DFT results

With r²SCAN+rVV10, we obtain for the reaction Al* + 3 F* + 3 HCl(g) → Al vacancy + AlCl3(g) + 3 HF(g) at a top Al atom (originally bonded to 5 F) on α-AlF3(01-12) at its fivefold-coordinated site (cell area 1.92 nm²) (remark: this method missed its lab check on which materials etch) a ΔE_rxn per atom removed (overall reaction) of 6.37 eV.